First-principles data

crystal, space group, system, theory, H–host binding energy for a single guest atom [eV], volume occupied by a single inserted H atom [Å³], Δμ_tot of the cell upon incorporation of a single H atom [Bohr magnetons], loss of net moment upon insertion of a single hydrogen atom [Bohr magnetons]
CoNi8Ga3, C2/m, interstitial H, DFT-r2SCAN, 0.36, 1.9, -0.82, 0.82